First-principles data

With PBEsol ΔSCF on r2SCAN geometries, we obtain for the point defect Pt_Si in 4H-silicon carbide (4H polytype, charge +2, on the Si site with 4 C at 1.89 to 1.90 Å, atom: Pt with 4 C at 2.00 to 2.03 Å, part of the defect) (remark: such values missed their lab check, which had only other elements; less sure, as charge may have moved towards the hole) a Pt 4f core-level binding energy shift relative to interstitial Pt in charge state 0 of 2.11 eV.